GdRh5 in P6/mmm by PBE → enthalpy of formation -0.29 eV atom⁻¹
hexagonal ZrTlS2 in P6_3/mmc by r²SCAN → enthalpy of formation -1.36 eV atom⁻¹
orthorhombic NiNaF3 in Cmcm by r²SCAN → enthalpy of formation -2.56 eV atom⁻¹
monoclinic Sn2Co10Mn5Sb3 in C2/m by r²SCAN → enthalpy of formation -0.17 eV atom⁻¹